r²SCAN molecular dynamics predicts that the recoil ejection of SiBr from the surface of initially clean Si(100)-p(2×2) (asymmetric dimers) with 3.4 HBr/nm² added (19.03 eV center-of-mass recoil of SiBr along the outward normal, with its Si atom 2.07 Å below the highest atom and 3 Si-Si bonds to the substrate, cell area 1.18 nm², T = 0 K, one trajectory) has a local moment μ(SiBr) (within atomic spheres, t = 72.39 fs) of 0.00 Bohr magnetons, a local moment μ(SiBr) (within atomic spheres, t = 84.35 fs) of 0.00 Bohr magnetons, a local moment μ(SiBr) (within atomic spheres, t = 96.89 fs) of 0.06 Bohr magnetons, a local moment μ(SiBr) (within atomic spheres, t = 109.94 fs) of 0.08 Bohr magnetons and a local moment μ(SiBr) (within atomic spheres, t = 123.14 fs) of 0.09 Bohr magnetons.